{"formula": "gaseous RhMe(CO)⁻", "case": "doublet, anion of: carbonyl(methyl)rhodium", "xc": "ωB97X-D3(BJ)", "shortest Rh-C distance (center to ligand) [Å]": 1.824, "longest Rh-C distance (center to ligand) [Å]": 2.166, "C-Rh-C angle [degrees]": 179}
{"formula": "gaseous RhCp(CO)(NMe3)", "case": "name: carbonyl(cyclopentadienyl)(trimethylamine)rhodium", "xc": "ωB97X-D3(BJ)", "shortest Rh-C distance (center to ligand) [Å]": 1.820, "longest Rh-C distance (center to ligand) [Å]": 2.321, "Rh-N distance [Å]": 2.171, "C-Rh-Cp angle [degrees]": 136, "C-Rh-N angle [degrees]": 91, "Cp-Rh-N angle [degrees]": 133}
{"formula": "gaseous RhCp(CO)(NMe3)⁻", "case": "doublet, anion of: carbonyl(cyclopentadienyl)(trimethylamine)rhodium", "xc": "ωB97X-D3(BJ)", "shortest Rh-C distance (center to ligand) [Å]": 1.799, "longest Rh-C distance (center to ligand) [Å]": 2.602, "Rh-N distance [Å]": 2.610, "C-Rh-Cp angle [degrees]": 151, "C-Rh-N angle [degrees]": 94, "Cp-Rh-N angle [degrees]": 115}
{"formula": "gaseous RhCp(CO)(NMe3)⁺", "case": "doublet, cation of: carbonyl(cyclopentadienyl)(trimethylamine)rhodium", "xc": "ωB97X-D3(BJ)", "shortest Rh-C distance (center to ligand) [Å]": 1.926, "longest Rh-C distance (center to ligand) [Å]": 2.251, "Rh-N distance [Å]": 2.144, "C-Rh-Cp angle [degrees]": 128, "C-Rh-N angle [degrees]": 95, "Cp-Rh-N angle [degrees]": 135}
{"formula": "gaseous RhCp(CNMe)", "case": "name: (cyclopentadienyl)(methyl isocyanide)rhodium", "xc": "ωB97X-D3(BJ)", "remark": "a ground state's spin is unsure", "shortest Rh-C distance (center to ligand) [Å]": 1.958, "longest Rh-C distance (center to ligand) [Å]": 2.322, "C-Rh-Cp angle [degrees]": 139}
{"formula": "gaseous RhCp(CO)(N2)", "xc": "PBE0-D3(BJ)", "shortest Rh-C distance (centre to ligand) [Å]": 1.838, "longest Rh-C distance (centre to ligand) [Å]": 2.286, "Rh-N distance (centre to ligand) [Å]": 1.937, "intrinsic atomic orbital charge on the central Rh [e]": 0.53, "Bader charge on the central Rh [e]": 0.52}
{"formula": "gaseous RhCp(CO)(N2)⁻", "case": "doublet, in loosely held pieces, anion of: carbonyl(cyclopentadienyl)(dinitrogen)rhodium", "xc": "ωB97X-D3(BJ)", "shortest Rh-C distance [Å]": 1.802, "shortest Rh-N distance [Å]": 4.026}
{"formula": "gaseous RhCp(CO)(py)⁺", "case": "doublet, cation of: carbonyl(cyclopentadienyl)(pyridine)rhodium", "xc": "ωB97X-D3(BJ)", "shortest Rh-C distance (center to ligand) [Å]": 1.932, "longest Rh-C distance (center to ligand) [Å]": 2.244, "Rh-N distance [Å]": 2.100, "C-Rh-Cp angle [degrees]": 130, "C-Rh-N angle [degrees]": 95, "Cp-Rh-N angle [degrees]": 134}
{"formula": "gaseous Rh(allyl)⁺", "case": "doublet, cation of: (allyl)rhodium", "xc": "ωB97X-D3(BJ)", "shortest Rh-C distance (center to ligand) [Å]": 2.098, "longest Rh-C distance (center to ligand) [Å]": 2.109}
{"formula": "gaseous Rh(C5Me5)(CO)2⁺", "case": "doublet, cation of: dicarbonyl(pentamethylcyclopentadienyl)rhodium", "xc": "ωB97X-D3(BJ)", "shortest Rh-C distance (center to ligand) [Å]": 1.954, "longest Rh-C distance (center to ligand) [Å]": 2.242, "C-Rh-C angle [degrees]": 97, "C-Rh-C5Me5 angle [degrees]": 130}
{"formula": "gaseous Rh(C5Me5)(CO)⁺", "case": "doublet, cation of: carbonyl(pentamethylcyclopentadienyl)rhodium", "xc": "ωB97X-D3(BJ)", "shortest Rh-C distance (center to ligand) [Å]": 1.954, "longest Rh-C distance (center to ligand) [Å]": 2.243, "C-Rh-C5Me5 angle [degrees]": 131}
{"formula": "gaseous RhCp(PH3)⁺", "case": "doublet, cation of: (cyclopentadienyl)(phosphine)rhodium", "xc": "ωB97X-D3(BJ)", "shortest Rh-C distance (center to ligand) [Å]": 2.138, "longest Rh-C distance (center to ligand) [Å]": 2.248, "Rh-P distance [Å]": 2.303, "Cp-Rh-P angle [degrees]": 130}